Computed values

compound; case; theory; remark; result
MgZnO₂ in space group Pmc2₁ doped to 1.3×10²¹ cm⁻³ with Al on the Zn sublattice (6.25% of sites); non-SOC calculation, ordered alloy host at its undoped r2SCAN lattice constants, periodic neutral impurity array; HSE06 on r2SCAN geometries; not checked against measurements; "Fermi level above the conduction band edge (undoped host with as many electrons in rigid bands) 1.103 eV; density of states at the Fermi level (undoped host with as many electrons in rigid bands) 2.2e+21 per eV per cm³"
AlN(10-10), with one F on each top Al and one H on each top N; "surface F atom (bonded to B of the adsorbate; 1.1 Å above the adsorbate-free surface's top heavy atom) beside reacted BCl3 (split into BCl2F (with F from the slab, with no bond to the surface) and Cl (on Al)), coverage 1.08 per nm²"; HSE06 ΔSCF on r2SCAN+rVV10 geometries; "its lab check passed, but had no case like this; other products may be lower"; core-level F 1s binding energy (from the vacuum level of the adsorbate-free surface, calibrated to one measured line) 693.35 eV
substitutional Sn on an Zn site near the amorphous Al₂O₃/amorphous InGaZn₄O₇ interface; 1.4 Å from interface 2 in a-InGaZn₄O₇, coordinated by 4 O; TASK; "one site in one model; includes a wider rearrangement of the stack; not converged with the cell's size; the same calculation in HSE06 missed its lab check"; effective correlation energy U (charge +1) -0.93 eV
β-gallia; complex of Cl incorporated on the O sublattice and Li incorporated on the Ga sublattice (ClO–LiGa), charge -1, on the Ga site with 4 O at 1.84 to 1.87 Å and the O site with 3 Ga at 1.84 to 1.94 Å, atom: Cl with 1 Li at 2.28 Å, 2 Ga at 2.32 Å and 5 O at 2.90 to 2.95 Å, part of the defect; r²SCAN; -; Bader charge of Cl (ground state) -0.64 e